Calculated properties

- Lu₃ScS₈ in P1: PBEsol mean electron mass 0.40 electron masses
- PbSn₄O₉ in C2: PBEsol mean electron mass 1.65 electron masses
- half-Heusler TiRhSb: PBEsol mean electron mass 0.62 electron masses
- SnNbAsO₆ in P312: HSE06 mean electron mass 0.87 electron masses
- MnGa2O4 in I-4: EV93 mean electron mass 0.32 electron masses
- BaGaPO in P3m1: r2SCAN (remark: doubtful) mean electron mass 0.30 electron masses
- SbGaTe₃ in P2₁/m: r2SCAN+rVV10 mean electron mass 0.12 electron masses
- Cd₂ZnS₂Te in P3m1: TASK mean electron mass 0.19 electron masses
- KInSe₂ in P3̄m1: r2SCAN+D3(BJ) (remark: doubtful) mean electron mass 0.17 electron masses
- NbRuAs in F4̄3m: PBEsol (remark: doubtful: the gap is so narrow that the bands may be inverted) mean electron mass 0.28 electron masses
- Cd₄MgS₃Te₂ in R3m: HISS+SOC mean electron mass 0.17 electron masses
- AgGaSiSe4 in I-4: PBEsol mean electron mass 0.18 electron masses
- BeZnSn2As4 in I-4: r2SCAN mean electron mass 0.07 electron masses
- Sr₂Ca₂As₂S in I4/mmm: r2SCAN mean electron mass 0.34 electron masses
- LiCu₂VS₄ in P4̄2m: PBEsol (remark: doubtful) mean electron mass 2.77 electron masses
- B₃NP₂ in Imm2: GFN1-xTB (tight binding) mean electron mass 1.14 electron masses
- CuAgAl₂Se₂Te₂ in P1: r2SCAN mean electron mass 0.14 electron masses
- Cs₃RbAg₂P₂ in Pm: r2SCAN (remark: doubtful) mean electron mass 0.39 electron masses
- yttrium tantalate in C2/m: PBEsol mean electron mass 1.06 electron masses
- Mg₂HfZrN₄ in P2/m: PBEsol (remark: doubtful) mean electron mass 0.34 electron masses
- AgCdAlTe₃ in Cm: r2SCAN mean electron mass 0.13 electron masses
- K₂CdSnO₄ in I4̄: vdW-DF3-opt2 mean electron mass 0.36 electron masses
- K2Mg2PSb in P4mm: PBEsol mean electron mass 0.20 electron masses
- CdHe₂HfF₆ in Fm3̄m: r2SCAN mean electron mass 0.80 electron masses